monoclinic ZrO2 (space group P21/c), Sc on Zr's site next to a vacancy of O, charge 0, spin 1/2, on the O site with 3 Zr at a mean 2.09 Å, about C1 symmetry, nucleus: Zr with 7 O at 2.06 to 2.27 Å, 3.4 Å from the atom with the most spin; r2SCAN on HSE06 geometries (remark: hardly checked against measurements for such a metal; the orbital term is left out, and may be large; the isotropic part lacks core polarization; in a test radical the isotropic part was over 25% off the all-electron value); anisotropic component (A∥ − A_iso)/2 of the ⁹¹Zr hyperfine tensor -0.40 MHz